Simulation summary

PBEsol on r2SCAN geometries gives Nb_i in amorphous Pd80Si20 (relaxed from the largest voids, mean over sites) (remark: not checked against measurements; a learned potential made the glass) a solution energy (against bulk Nb) of -0.09 eV.
RPBE//rev-vdW-DF2 predicts that the reaction 2 AlH3(N(CH3)3)(g) + WO2Cl2(g) → W(s) + 2 AlCl(g) + 4/3 N(CH3)3(g) + 2 CO(g) + 6 H2(g) + 1/3 N2(g) (remark: this method missed its lab check, putting depositions too far uphill) has an electronic reaction energy of 5.12 eV, a reaction free energy with each gas at 1 bar (200 °C) of -1.28 eV, a reaction free energy with each gas at 1 bar (300 °C) of -2.43 eV and a reaction free energy with each gas at 1 bar (400 °C) of -3.58 eV.
DD-PBE0 on HSE06 geometries predicts that the Mn_Ga-In_Ga associate in GaN (charge 0, spin 2, about Cs symmetry, nucleus: Ga with 4 N at 1.94 Å, 3.26 Å from the atom with the most spin, mean of 2 alike) (remark: the isotropic part lacks core polarization) has an isotropic ⁶⁹Ga hyperfine coupling a of 11.1 MHz and an axial ⁶⁹Ga hyperfine coupling b (A∥ = a + 2b) of 0.74 MHz.
TASK gives Si on Al's site near the interface of amorphous Al2O3 on amorphous SiO2 (0.1 Å into the amorphous Al2O3 from interface 2, at a site bonded to 4 O) (remark: one site in one model; shallow levels aren't counted; includes a wider rearrangement of the stack) a stable charge with the Fermi level at the VBM of amorphous Al2O3 of 1 e and a stable charge with the Fermi level at the CBM of amorphous Al2O3 of -1 e.
r2SCAN meta-GGA gives the As_Ga substitutional defect near the Al2O3/In0.5Ga0.5As(001) interface (cation-terminated In0.5Ga0.5As face) (3.1 Å into the In0.5Ga0.5As from interface 1, the upper cation-terminated (001) face of In0.5Ga0.5As against Al2O3, at a site bonded to 4 As) (remark: one site in one model; shallow levels aren't counted) a stable charge across the gap of In0.5Ga0.5As of 1 e.
detailed balance with unit sticking on RPBE//rev-vdW-DF2 gives BH2Cl on Rh(100) (remark: the same calculation in rev-vdW-DF2 missed its lab check on binding energies; some starts fell apart, so it may be short-lived) a log10 of the desorption rate constant in s⁻¹ (200 °C) of 3.3, a log10 of the desorption rate constant in s⁻¹ (300 °C) of 5.6 and a log10 of the desorption rate constant in s⁻¹ (400 °C) of 7.2.
DFT-LDA predicts that an antiparallel bilayer of CdI2-type PbCl2 midway between AbC AcB and AbC BaC stacking (sites lettered from the bottom, anions in capitals) (remark: not checked against measurements) has an energy relative to AbC AcB stacking of 28.94 meV per unit cell and an interlayer spacing between the facing atomic planes of 2.750 Å.
r2SCAN+rVV10 predicts that one He atom in glassy TiSi2O6 (at one cell's bottleneck, in a ring of 2 Ti, 4 Si and 6 O atoms, centred 2 Å from the nearest atom of the undisturbed glass, closest contact He to O 2.32 Å) (remark: a learned potential made the glass) has a length of the hop over the barrier of 3.8 Å, a largest net move of an atom of the glass in the hop over the barrier of 0.1 Å, a barrier of that single hop from its shallower side (at coarser settings) of 0.19 eV and a barrier of that single hop from its deeper side (at coarser settings) of 0.20 eV.
HSE06 hybrid DFT predicts that the N_O substitutional defect near the Al2O3/Al0.25Ga0.75N(0001) interface (1.0 Å into the amorphous Al2O3 from interface 1, the Ga face, (0001), of Al0.25Ga0.75N against Al2O3, at a site bonded to 2 Al + 1 Ga) (remark: one site in one model; one charge is only metastable; the glass itself may hold the carrier; the defect moves or rebonds away from this site; includes a wider rearrangement of the stack; not converged with the cell's size; this method missed its lab check; includes rebonding) has a vertical level above valence band of Al0.25Ga0.75N (charge +5 to +4) of 1.95 eV and a mass-weighted displacement ΔQ between the charge states (+5/+4) of 8.0 amu^½ Å.
r2SCAN meta-GGA gives a suspended 0.62 nm diameter [10-10]-oriented nanowire of Al3Cu2 (#164) (15 atoms per repeat, as Al9Cu6) (remark: magnetic here, unlike the bulk, perhaps spuriously) a mean change in bond length on relaxing from the ideal cut of -1.0 % and a largest distance between nuclei across the wire of 5.1 Å.
rev-vdW-DF2 predicts that the band of the O-H stretch of OH bonded to Hf and Mo (one mode per cell) at the reacting site after the step O-H* + MoO2Cl2 → O-MoO2Cl* + HCl on a-HfO2 (6.7 OH/nm²) (1.2 nm² cell) (remark: such values missed their lab check in r2SCAN+rVV10; one small patch, and a learned potential made the glass; the product may have lower forms) has a harmonic wavenumber of 3581 cm-1.
r2SCAN on HSE06 geometries predicts that the Ni_i-Sn_Si associate in Si (charge +1, spin 1/2, about Cs symmetry, nucleus: Sn with 4 Si at 2.51 to 2.66 Å and 1 Ni at 2.52 Å, part of the defect, 2.52 Å from the atom with the most spin) (remark: sensitive to the k-mesh) has a net spin on the atom (in its Voronoi cell) of 0.077 electrons.